* Sc-doped layered hexagonal AlN (25% of cation sites, layers held flat), no applied stress, one SQS realization with cell contents Al36Sc12N48: r²SCAN+rVV10 average Bader charge of Al 2.52 e, average Bader charge of Sc 1.88 e, average Bader charge of N -2.36 e
* SH-loss channel giving rearranged [Nb(SH)3]⁻ in gas-phase DEA to Nb(SH)4: r²SCAN-D4//ωB97X-D3(BJ) (remark: not checked against measurements) thermochemical threshold Eth(0 K) 0.41 eV
* non-crystalline In–Ga–Zn oxide with [In]:[Ga]:[Zn] = 2:3:1, O atom (bonded to 1 In and 2 Ga; 2.77 Å from the defect) at interstitial H (charge -1; as H on metal; nearest metals Ga at 1.6 Å, In at 2.2 Å, Ga at 3.0 Å, Zn at 3.0 Å and Ga at 3.3 Å): HSE06 on r²SCAN geometries (remark: such values missed their lab check; a learned potential made the glass; usually not the lowest form at this charge; includes a lasting rearrangement of the glass) ¹⁷O quadrupolar coupling constant C_Q 5.03 MHz
* SrRuO3/t-PbTiO3 (P4mm)/SrRuO3 (001) junction with SrO-terminated electrodes at zero bias (short circuit), 17 cation planes thick, ending in TiO2, cubic perovskite SrRuO3 strained to fit the film, abrupt single-domain model, with Sn in place of all the outermost cations at its top interface, at the bottom electrode: PBEsol on r²SCAN+rVV10 geometries (remark: the same calculation in r2SCAN+rVV10 missed its lab check; sensitive to spin; a band edge is near the Fermi level in r2SCAN+rVV10, so carriers may spill into the film; carriers spilled into the film in r2SCAN+rVV10, so barriers and fields reflect a pinned band edge, not the interface; includes any change in the interface's bonding) electron barrier change ΔΦn upon polarization switching (away from the electrode minus toward it) 1.23 eV
* the gas-phase dissociative electron attachment e⁻ + VF → V⁻ + F: B2GP-PLYP-D3(BJ)//ωB97X-D3(BJ) (remark: not checked against measurements) thermochemical threshold Eth(0 K) 5.14 eV
* Ta–Br bond cleavage in adsorbed TaBr, leaving Ta* and Br*, on TaSi2(10-12) with Si termination: rev-vdW-DF2 (remark: this method missed its lab check) forward barrier Ea,fwd, referenced to the adsorbed reactant 1.41 eV
* beta-silicon nitride, P_{i} defect, at the global minimum of its migration energy profile: PBEsol (remark: not checked against measurements) relaxation volume for q = -1, EF at the VBM 4.1 Å^3, relaxation volume (charge state -1, electron reservoir at the CBM) 1.9 Å^3
* one N atom replacing one O atom in amorphous In-Ga-Zn oxide (In:Ga:Zn atomic ratio 3:1:2), q = 0, N bound to In (2.11 Å), In (2.13 Å) and In (2.15 Å): r2SCAN (remark: a learned potential made the glass) Bader charge of that N -1.08 e